Crystal & Space group & Method & E$_{vac}$ − E$_F$ [eV] \\
\hline
La$_2$Ni$_2$Se(0001) slab & #166 & r2SCAN & 4.54 \\
AlFeIr$_2$(111) slab & #225 & r2SCAN & 4.66 \\
AlRuTi$_2$(101) slab & #51 & PBEsol & 3.98 \\
HfInIr$_2$(213) slab & #139 & r2SCAN & 4.37 \\